{"formula": "CuAlGaO4", "sg": "Imma, no. 74", "xc": "PBEsol", "remark": "doubtful: the cell and its end members may not have kept one structure", "mixing enthalpy with respect to Fd-3m CuAl2O4 and Fd-3m CuGa2O4 [meV per atom]": 4.800}